We ran DFT (PBE) on Ta₂NbW₃ (space group Cmmm) (-2% (001) biaxial strain) and found that its density of states within about 0.2 eV of the Fermi level is 0.706 states/eV per atom.